[rVV10] C₁₄H₁₂O₈S₄ [P1̄], at p = 4.5 GPa (remark: doubtful): hole effective mass (harmonic mean over directions) = 2.647 m0
[DFT-r2SCAN] SbF3 [P63/mmc] (remark: doubtful): hole effective mass (harmonic mean over directions) = 1.820 m0
[DFT-r2SCAN] RbAlSe₂O₈ [P3̄m1], at p = 4 GPa (remark: doubtful): hole effective mass (harmonic mean over directions) = 2.646 m0
[GLLB-SC] CBrAs [R3m]: hole effective mass (harmonic mean over directions) = 1.518 m0
[DFT-r2SCAN] ordered Mg₀.₂₅Zn₀.₅Hg₀.₂₅Se [I4̄]: hole effective mass (harmonic mean over directions) = 0.292 m0
[HSEsol] C28H12F4N4O2S2 [P-1], at 3 GPa (remark: doubtful): hole effective mass (harmonic mean over directions) = 1.183 m0
[DFT (LDA)] cinnabar-type HgSe: hole effective mass (harmonic mean over directions) = 0.831 m0; vs measured: HgSe (zinc blende, F-43m): hole mass = 0.78 m_e (single value)
[rVV10] C₄H₄FN₃O [P2₁/c], at p = 4 GPa: hole effective mass (harmonic mean over directions) = 3.760 m0
[DFT-r2SCAN] Ca₄Sb₂S [I4/mmm]: hole effective mass (harmonic mean over directions) = 0.341 m0
[GLLB-SC] CdSiN₂ [I4̄2d], biaxially strained by +2.4% in the (001) plane, cell otherwise fixed (remark: doubtful): hole effective mass (harmonic mean over directions) = 1.284 m0
[DFT-PBEsol] Tl₃WO₃F₃ [R3], at p = 4 GPa: hole effective mass (harmonic mean over directions) = 1.658 m0
[r2SCAN+rVV10] LaNiO₆I [P312] (remark: doubtful): hole effective mass (harmonic mean over directions) = 3.962 m0
[r2SCAN+SOC] C₄H₇BrINTe₂ [Cc]: hole effective mass (harmonic mean over directions) = 2.394 m0
[rev-vdW-DF2] NaBa₂Sr₂B₃N₆ [Fmmm]: hole effective mass (harmonic mean over directions) = 0.705 m0
[DFT-r2SCAN] Sr₂CaNP [Imma], fixed Sr₂CaNAs cell: hole effective mass (harmonic mean over directions) = 0.383 m0
[WC] CaNbVO₆ [Cm], strained +4.5% in shear between [010] and [100] (remark: doubtful): hole effective mass (harmonic mean over directions) = 3.447 m0
[vdW-DF3-opt2] Na3LiSe4 [Amm2]: hole effective mass (harmonic mean over directions) = 1.907 m0
[TASK] beta-Al2TiO5 [Cmcm]: hole effective mass (harmonic mean over directions) = 1.078 m0
[DFT-r2SCAN] Rb₂PbSe₂ [Ibam], fixed Rb₂PbTe₂ cell: hole effective mass (harmonic mean over directions) = 2.798 m0
[DFT-r2SCAN] ordered Ba₀.₇₅Ca₀.₂₅Se [P4/mmm]: hole effective mass (harmonic mean over directions) = 0.529 m0, G_Hill = 24.33 GPa, polycrystalline Young's modulus (Hill) = 60.86 GPa, elastic constant C11 = 70.88 GPa, elastic constant C12 = 35.77 GPa
[WC] α-WO₃ [P4/ncc] (remark: doubtful: the cell's symmetry or starting geometry may have kept it from a lower structure): hole effective mass (harmonic mean over directions) = 1.516 m0
[HSE06+D3(BJ)] C₄H₆N₄O₃S₂ [P1̄], biaxially strained by -1% in the (100) plane (remark: doubtful): hole effective mass (harmonic mean over directions) = 6.734 m0
[DFT (LDA)] AgGaOS [P2₁/c]: hole effective mass (harmonic mean over directions) = 0.972 m0
[DFT-PBEsol] Ge₄RuP₄ [P1], -2.25% uniaxial strain parallel to [100]: hole effective mass (harmonic mean over directions) = 0.542 m0, strain energy = 4.060 meV per atom, applied uniaxial stress (σ > 0 for tension) = -3.109 GPa
[DFT-r2SCAN] PbMgSn₂SeS₃ [Cm], fixed PbCdSn₂SeS₃ cell: hole effective mass (harmonic mean over directions) = 0.190 m0
[DFT-r2SCAN] K₂HgSiTe₄ [I4̄2m], -0.75% uniaxial strain parallel to [001] (remark: doubtful): hole effective mass (harmonic mean over directions) = 0.750 m0
[mBJ] Bi2Si2O7 [C2/m], +1% biaxial strain in the (001) plane: hole effective mass (harmonic mean over directions) = 1.039 m0
[LAK] Hf₂ZrGeO₈ [P4̄2m] (remark: doubtful): hole effective mass (harmonic mean over directions) = 3.195 m0
[DFT-PBEsol] CuBSi₄N₄ [P4̄3m] (remark: doubtful: the gap is so narrow that the bands may be inverted): hole effective mass (harmonic mean over directions) = 1.174 m0
[DFT-r2SCAN] Al5Ga3N8 [C222], +1.5% uniaxial strain along [100], other dimensions held (remark: doubtful): hole effective mass (harmonic mean over directions) = 0.776 m0
[DFT-r2SCAN] Sr₂YBiO₂Te₃ [Cm], biaxially strained by -1.2% in the (001) plane: hole effective mass (harmonic mean over directions) = 0.549 m0, strain energy = 2.221 meV per atom, mean in-plane stress σ∥ (positive = tensile) = -1.000 GPa
[r2SCAN+rVV10] C18H16S2 [P21/c], at 3 GPa (remark: doubtful): hole effective mass (harmonic mean over directions) = 2.756 m0